Computed values

Compound & System & Functional & Remark & Segregation energy relative to a substitutional site in bulk Al3Sc (negative = favorable segregation) [eV] \\
\hline
Mn_Sc at the Al3Sc(111)//Ru(0001) CSL interface & substituting on the most compressed Sc site, one solute atom per 0.87 nm², matched at 3:13 surface cells, rotated by 16.1°, Ru strained by 2.7% and 2.7% & r²SCAN & not checked against measurements; an idealized interface, with no sites tried inside the Ru & -0.75 \\